Within a learned potential, on a structure that the potential relaxed and DFT didn't, Cs₉K₃Mn₂W₄O₂₄ in No. 164 is found to have a MLIP-relaxed volume (no DFT relaxation) of 20.76 Å³ per atom, a MLIP formation energy (MLIP-relaxed structure, no DFT relaxation) of -2.151 eV per atom and a ML-potential decomposition energy (negative if stable, structure relaxed by the potential and not by DFT) of 1 meV atom⁻¹. Within HSE06, Li₆ZnGeSi₂Te₂Se₈ in No. 4 is found to have a theoretical lowest direct bandgap of 2.83 eV and a theoretical E_gap with SO coupling of 2.56 eV.